Simulation summary

compound & space group & system & method & remark & result \\
\hline
NbMoB4 (11-20) & P6/mmm & film thickness 7.7 Å & GGA-PBEsol & - & D(E) averaged from about 0.2 eV below to about 0.2 eV above E_F 0.429 states/eV per atom \\
NiCu2Al & R-3m & (11-20) surface, 7.8 Å film & r²SCAN & - & D(E) averaged from about 0.2 eV below to about 0.2 eV above E_F 0.580 states/eV per atom \\
WC-type molybdenum mononitride & - & - & LDA & - & D(E) averaged from about 0.2 eV below to about 0.2 eV above E_F 0.532 states/eV per atom; average Fermi velocity 6.367 10⁵ m/s \\
In2NP & P3m1 & - & GGA-PBEsol & - & D(E) averaged from about 0.2 eV below to about 0.2 eV above E_F 0.128 states/eV per atom \\
WRuO4 (010) & Cmmm & film thickness 3.4 Å & r²SCAN & - & D(E) averaged from about 0.2 eV below to about 0.2 eV above E_F 0.848 states/eV per atom \\
rutile vanadium(IV) oxide (100) & - & film thickness 4.6 Å & GGA-PBE & - & D(E) averaged from about 0.2 eV below to about 0.2 eV above E_F 0.417 states/eV per atom; DOS spin polarization near E_F 99.63 %; highest spin magnetic moment among all atomic sites 0.785 Bohr magnetons \\
hcp Zn & P63/mmc & (0001) surface, 7.0 Å film & GGA-PBEsol & doubtful: the k-mesh, or the interpolation on it, may be too coarse & D(E) averaged from about 0.2 eV below to about 0.2 eV above E_F 0.256 states/eV per atom \\
TaVN2 & P-6m2 & - & GGA-PBEsol & doubtful & D(E) averaged from about 0.2 eV below to about 0.2 eV above E_F 0.090 states/eV per atom \\
NiFe & C2/m & (001) surface, 12.8 Å film & GGA-PBEsol & - & D(E) averaged from about 0.2 eV below to about 0.2 eV above E_F 0.914 states/eV per atom; DOS spin polarization near E_F -60.17 %; highest spin magnetic moment among all atomic sites 2.874 Bohr magnetons \\
TiCoNiAl (110) & P4mm & film thickness 8.3 Å & GGA-PBEsol & - & D(E) averaged from about 0.2 eV below to about 0.2 eV above E_F 0.739 states/eV per atom \\
rocksalt zirconium(IV) carbide (001) & - & film thickness 11.8 Å & LDA & - & D(E) averaged from about 0.2 eV below to about 0.2 eV above E_F 0.173 states/eV per atom \\
delta-WN & P-6m2 & (11-20) surface, 10.0 Å film & GGA-PBE & - & D(E) averaged from about 0.2 eV below to about 0.2 eV above E_F 0.484 states/eV per atom \\